The reaction O-H* + SiMe3Cl → O-SiMe3* + HCl (first ligand exchange) on hydroxylated monoclinic HfO2(-111), with 2.3 terminal OH and 2.3 bridging OH per nm² (1.31 nm² cell) was studied in RPBE//r2SCAN+rVV10 (remark: r2SCAN+rVV10 missed its lab check on barriers; a lower path may exist; the saddle may be that of another motion), where its Ea from an intermediate equals 0.82 eV, its transition-state energy relative to the separated reactants equals 1.28 eV, its barrier for the back reaction out of an intermediate equals 1.40 eV and its ΔE‡_overall, largest rise from any state to a subsequent one, desorption step included equals 1.28 eV.
The reaction Al-O + H2O → Al-OH + H-O of one molecule with one Al-O bond in amorphous Al3O3N (at one 1.72 Å bond picked as typical, with the attacked Al bonded to 3 O and 1 N, and the leaving O to 3 Al at angles of 109° and 144° to the bond) was studied in rev-vdW-DF2 on r2SCAN+rVV10 geometries (remark: barely checked against measurements; a learned potential made the glass; other bonds change too; probably about 0.2 eV too low, to judge by coupled cluster on molecules; the search is unsure in glasses with a metal; the attacked bond doesn't fully break; includes a lasting rearrangement of the glass), where its transition-state energy relative to the gas-phase molecule and pristine glass equals 1.55 eV.